First-principles data

When In2O3 (Ia-3) with Se on 3.12% of the In sites (9.5×10²⁰ cm⁻³) (periodic array of neutral dopants, site beside 6 O, at the undoped r2SCAN lattice, site symmetry 1, no spin-orbit coupling) is calculated with TASK on r²SCAN geometries (remark: not checked against measurements; another form is close in energy, and other methods may prefer it), the dopant scattering potential for electrons (rms matrix element times cell volume, between states 0.62 Å⁻¹ apart and 1.21 eV from the band edge) is 96 eV Å³.
We ran DFT (r2SCAN) on Ga_Cd-doped wurtzite CdS (P63mc, 2.78% of Cd sites, 5.5×10²⁰ cm⁻³) (periodically repeated neutral impurity, at the pure host's r2SCAN+rVV10 lattice constants, SOC not included) (remark: not checked against measurements) and found that its dopant scattering potential for electrons (rms matrix element times cell volume, between states 0.47 Å⁻¹ apart and 0.85 eV from the band edge) is 160 eV Å³.
We ran LAK on r²SCAN geometries on W-doped InGaZnO4 (R3m, 6.25% of Zn sites, 7.7×10²⁰ cm⁻³) (separate Ga and Zn layers, neutral dopants (periodic supercell), pristine r2SCAN lattice, site symmetry 3m, spin-orbit coupling excluded) (remark: not checked against measurements) and found that its dopant scattering potential for electrons (rms matrix element times cell volume, between states 0.60 Å⁻¹ apart and 1.09 eV from the band edge) is 22 eV Å³.
We ran LAK on r²SCAN geometries on selenium-doped c-BN (F-43m) (Se on 6.25% of N sites, 5.3×10²¹ Se atoms per cm³) (periodic neutral impurities, r2SCAN lattice of the undoped host, spin-orbit coupling neglected) (remark: not checked against measurements) and found that its dopant scattering potential for electrons (rms matrix element times cell volume, between states 1.74 Å⁻¹ apart and 0.00 eV from the band edge) is 51 eV Å³.
When InGaZnO4 in the R3m structure with 11.1% Sc occupancy of the Zn positions (dopant density 1.4×10²¹ cm⁻³) (non-SOC calculation, crystal with distinct Ga and Zn layers, ordered array of charge-neutral dopants, undoped lattice constants from r2SCAN) is calculated with TASK on r²SCAN geometries (remark: not checked against measurements), the dopant scattering potential for electrons (rms matrix element times cell volume, between states 0.73 Å⁻¹ apart and 1.51 eV from the band edge) is 18 eV Å³.
We ran DFT (r2SCAN) on β-Ga2O3 (space group C2/m) doped with 6.3×10²⁰ cm⁻³ As substituting for 1.67% of the Ga (neutral dopant in a periodic supercell, site coordinated by 6 O, undoped r2SCAN lattice parameters, Cs site symmetry, without SOC) (remark: not checked against measurements; another form is close in energy, and other methods may prefer it) and found that its dopant scattering potential for electrons (rms matrix element times cell volume, between states 0.56 Å⁻¹ apart and 0.92 eV from the band edge) is 120 eV Å³.
We ran TASK on r²SCAN geometries on InGaZnO4 in the R3m structure with 11.1% Sc occupancy of the Ga positions (dopant density 1.4×10²¹ cm⁻³) (non-SOC calculation, crystal with distinct Ga and Zn layers, ordered array of charge-neutral dopants, undoped lattice constants from r2SCAN) (remark: not checked against measurements) and found that its dopant scattering potential for electrons (rms matrix element times cell volume, between states 0.73 Å⁻¹ apart and 1.51 eV from the band edge) is 66 eV Å³.
When F-43m SiGe containing 3.7×10²⁰ cm⁻³ of O_Si defects (1.56% of Si sites) (long-range-ordered alloy, periodic impurities in the neutral charge state, lattice vectors from r2SCAN before doping, defect point group 3m, SOC off) is calculated with TASK on r²SCAN geometries (remark: not checked against measurements; another form is close in energy, and other methods may prefer it), the dopant scattering potential for electrons (rms matrix element times cell volume, between states 0.57 Å⁻¹ apart and 0.04 eV from the band edge) is 55 eV Å³.